According to r2SCAN+rVV10, the tantalum beryllium carbide Ta$_2$Be$_{10}$C$_7$ (P$\bar{3}$m1, trigonal) has a calculated density of 6.09 g/cm³, an energy relative to competing phases of 14 meV/atom, an E$_{coh}$ per atom of 6.14 eV/atom and a N(E$_F$) of 0.08 per eV per atom. At the PBE level, the barium europium gold arsenide BaEuAuAs (F$\bar{4}$3m, cubic) shows a calculated density of 7.98 g/cm³, an energy relative to competing phases of 90 meV/atom, an E$_{coh}$ per atom of 3.41 eV/atom and a N(E$_F$) of 0.13 per eV per atom. At the r2SCAN+rVV10 level, MoO2Br2 (Fmm2) shows a calculated density of 4.27 g/cm³, an energy relative to competing phases of -32 meV/atom and an E$_{coh}$ per atom of 4.35 eV/atom. At the r2SCAN level, the aluminum vanadium oxide AlVO$_4$ (P2/c, monoclinic) (NM calculation) shows a calculated density of 4.32 g/cm³ and an E$_{coh}$ per atom of 6.07 eV/atom. According to r2SCAN+rVV10, BaMg2Sb2 (P-3m1) has a calculated density of 4.44 g/cm³, an energy relative to competing phases of -130 meV/atom and an E$_{coh}$ per atom of 3.25 eV/atom. Experiment gives it a density of 4.47 g/cm³ (Al2CaSi2 type, X-ray density). According to PBE, Na5Hg3 (Pbam) has a calculated density of 5.30 g/cm³, an energy relative to competing phases of 12 meV/atom, an E$_{coh}$ per atom of 0.95 eV/atom and a N(E$_F$) of 0.40 per eV per atom. At the r2SCAN level, cubic Cs3Sb (Fm-3m) shows a calculated density of 4.41 g/cm³, an energy relative to competing phases of 7 meV/atom and an E$_{coh}$ per atom of 1.67 eV/atom. Experiment gives it a density of 4.4 g/cm³ (cubic). According to r2SCAN+rVV10, the potassium calcium hafnium selenide K$_2$CaHfSe$_4$ (P2/m, monoclinic) has a calculated density of 4.66 g/cm³, an energy relative to competing phases of 4 meV/atom and an E$_{coh}$ per atom of 4.45 eV/atom. According to r2SCAN, the strontium gallium arsenide SrGa$_2$As$_2$ (P2/m, monoclinic) has a calculated density of 5.13 g/cm³, an energy relative to competing phases of -21 meV/atom and an E$_{coh}$ per atom of 3.43 eV/atom. In experiments on it, the density is 5.175 g/cm³ (monoclinic, 200 K, X-ray density). At the r2SCAN+U level, the cesium iron oxide CsFeO$_2$ (I$\bar{4}$2d, tetragonal) shows a calculated density of 4.94 g/cm³. According to r2SCAN, the barium yttrium bismuth oxide Ba$_2$YBiO$_6$ (I4/m, tetragonal) has a calculated density of 7.00 g/cm³, an energy relative to competing phases of -92 meV/atom and an E$_{coh}$ per atom of 5.43 eV/atom. According to r2SCAN, intermetallic ThMn$_4$Sn$_2$ (P4$_2$/mnm, tetragonal) has a calculated density of 7.98 g/cm³, an E$_{coh}$ per atom of 3.86 eV/atom and a N(E$_F$) of 0.63 per eV per atom. At the r2SCAN level, the lead iron oxide Pb$_2$Fe$_5$O$_{10}$ (C2/m, monoclinic) shows a calculated density of 6.93 g/cm³, an energy relative to competing phases of 33 meV/atom, an E$_{coh}$ per atom of 4.90 eV/atom and a N(E$_F$) of 0.31 per eV per atom. According to r2SCAN+U, the zinc manganese fluoride ZnMnF$_4$ (Cmmm, orthorhombic) has a calculated density of 4.40 g/cm³ and an energy relative to competing phases of 6 meV/atom. According to r2SCAN, the copper manganese oxide CuMnO$_4$ (C2/c, monoclinic) has a calculated density of 3.57 g/cm³, an energy relative to competing phases of 165 meV/atom, an E$_{coh}$ per atom of 4.18 eV/atom and a N(E$_F$) of 0.01 per eV per atom. According to PBE, Ba$_2$CdTeO$_6$ (Fm$\bar{3}$m, cubic) has a calculated density of 6.69 g/cm³, an energy relative to competing phases of -46 meV/atom and an E$_{coh}$ per atom of 4.46 eV/atom.